First-principles data

According to r2SCAN, dilute Mg<sub>Ti</sub> in rock-salt titanium monocarbide has an enthalpy of solution at saturation of 2.72 eV and a ΔV on adding the solute of 2.6 Å³ per solute atom.
At the r2SCAN level, the (110) surface plane of cubic BaGd<sub>2</sub>O<sub>4</sub> in Fd-3m, no. 227 (top layer half a layer of Gd, then O) shows a displacement of surface gadolinium atoms away from the middle of the slab of -0.12 Å.
According to r2SCAN, the (10-10) surface plane of C40 tantalum digermanide (top layer Ta, then 2 Ge and, on the other side, top layer 2 Ge, then Ge) has an average surface formation energy of 1.66 J/m2 and a directionally averaged mean tensile surface stress f of 1.7 N/m.
At the r2SCAN level, a dilute Al solute in W5Si3 in I4/mcm (remark: it replaces Si) shows an enthalpy of solution at saturation of 0.11 eV and a ΔV on adding the solute of 2.2 Å³ per solute atom.
At the r2SCAN level, the (10-1) surface plane of monoclinic Ba<sub>3</sub>BiO<sub>6</sub> in P2<sub>1</sub>/c, no. 14 (top layer O, then O and O) shows a surface formation energy of 0.28 J/m2.
At the r2SCAN+rVV10 level, BiInS2 in P3m1 shows an E<sub>f</sub> of -0.37 eV/atom.
According to HSE06, v<sub>Se</sub> in trigonal Mg<sub>2</sub>Ga<sub>2</sub>SeS<sub>4</sub> in P-3m1, no. 164 (remark: further charges may be stable) has a (2+/+) double donor level above the valence band of 1.20 eV, a (2+/+) double donor level below the conduction band of 0.14 eV, a (+/0) donor level above the valence band of 1.31 eV and a (+/0) donor level below the conduction band of 0.03 eV.
According to HSE06, the Ta<sub>Hf</sub>–La<sub>Zr</sub> pair in monoclinic hafnium zirconate in Pc, no. 7 (an ordered alloy) has a (+/0) donor level above the valence band of 0.57 eV, a (+/0) donor level below the conduction band of 5.02 eV, a (0/-) acceptor level above the valence band of 4.78 eV and a (0/-) acceptor level below the conduction band of 0.80 eV.
At the HSE06 level, Ga on Si's site next to S on Si's site in diamond cubic Si in Fd-3m (remark: shallow levels aren't counted) shows a most positive stable charge state of 1 e and a lowest stable net charge of 0 e.
According to r2SCAN+rVV10, the (100) surface plane of orthorhombic Cd<sub>3</sub>Zn<sub>2</sub>TeSe<sub>4</sub> in Imm2, no. 44 (top layer Cd<sub>3</sub>Zn<sub>2</sub>TeSe<sub>4</sub>, then Cd<sub>3</sub>Zn<sub>2</sub>TeSe<sub>4</sub>) has a surface formation energy of 0.42 J/m2.
At the r2SCAN with HSE06 band edges level, Co<sub>i</sub> in 3C-carborundum in F-43m, no. 216 shows a zero-phonon line for hole capture in charge state 0 of 1.41 eV, a Franck-Condon shift d<sub>FC</sub> for capture of a hole by a center of charge 0 of 0.34 eV, an avg. phonon energy (h⁺ capture at q = 0) of 79 meV, a lower-bound estimate of the Huang–Rhys parameter S for hole trapping in charge state 0 of 4.3, a classical barrier for nonradiative hole capture in charge state 0 of 0.84 eV and a vertical emission energy for radiative hole capture by the 0 state of 1.07 eV.
According to r2SCAN with HSE06 band edges, Rh<sub>i</sub> in orthorhombic Ba<sub>4</sub>RhSbO<sub>8</sub> in Cmmm, no. 65 (in the growth that favours it most) (remark: further charges may be stable) has a defect formation enthalpy with the Fermi energy at midgap of 4.43 eV.
At the r2SCAN level, the (110) surface plane of orthorhombic La<sub>4</sub>As<sub>2</sub>O<sub>3</sub>S<sub>6</sub> in Iba2, no. 45 (top layer S, then As, S and La, from the bulk band edges) shows an electron affinity χ of 4.27 eV.
At the PBE0 level, Mg on Hf's site next to Sc on Hf's site in HfO2 in Pca21 shows a (0/-) acceptor level above the valence band of 1.26 eV and a (-/3-) transition level above the valence band of 2.08 eV.
At the r2SCAN+U level, the (110) surface plane of olivine iron(III) phosphate (top layer half a layer of O, then Fe, half a layer of O and P) shows a local magnetic moment of the topmost Fe atoms of 3.82 Bohr magnetons.
According to r2SCAN with HSE06 band edges, Mn<sub>Al</sub> in andalusite (Al<sub>2</sub>SiO<sub>5</sub>) (site 4e at 0 0 0.24, in the growth that favours it most) has a formation energy (charge +1, Fermi level at VBM) of -1.99 eV, a formation energy (charge 0, Fermi level at VBM) of 0.10 eV and a formation energy (charge -1, Fermi level at VBM) of 4.57 eV.
According to r2SCAN, the random-alloy phase of Cu<sub>2</sub>HgGe<sub>0.4</sub>Sn<sub>0.6</sub>S<sub>4</sub> in I-42m, no. 121 has an E<sub>f</sub> of -0.38 eV/atom.
At the r2SCAN+rVV10 with HSE06 band edges level, v<sub>Hg</sub> in monoclinic Hg<sub>2</sub>CdS<sub>3</sub> in Cc, no. 9 (site 4a at 0 0.25 0.5) (remark: further charges may be stable) shows a zero-phonon line for hole capture in charge state +1 of 0.51 eV and a Franck-Condon shift d<sub>FC</sub> for capture of a hole by a center of charge +1 of 0.82 eV.
At the r2SCAN level, the (010) surface plane of monoclinic La<sub>2</sub>GaN<sub>3</sub> in C2/c, no. 15 (top layer 2 La, then 2 N) shows a calculated energy gap at the surface of 1.01 eV.
At the r2SCAN level, the (101) surface plane of orthorhombic Ho<sub>6</sub>Ni<sub>2</sub>Sn in Immm, no. 71 (top layer HoNi, then 2 Ho) shows a workfunction of 3.29 eV.
At the HSE06 level, v<sub>O</sub> in monoclinic Sr<sub>2</sub>CaMoO<sub>6</sub> in P2<sub>1</sub>/c, no. 14 (site 4e at 0.36 0.23 0.05) (remark: further charges may be stable) shows a (2+/+) double donor level above the valence band of 3.18 eV and a (2+/+) double donor level below the conduction band of 0.60 eV.
At the DD-RSH-CAM level, Ge vacancy in half-Heusler TiPtGe in F-43m shows a (3-/4-) transition level above the valence band of 1.10 eV and a (3-/4-) transition level below the conduction band of 0.29 eV.
At the r2SCAN with HSE06 band edges level, N<sub>O</sub> in monoclinic calcium dioxide in C2/c, no. 15 shows an emission linewidth at 300 K for hole capture by the -1 charge state of 0.73 eV.
At the r2SCAN+U+rVV10 level, orthorhombic Li<sub>2</sub>NiCl<sub>5</sub> in Cmcm, no. 63 shows a magnetic moment per atom of 0.00 μ_B/atom.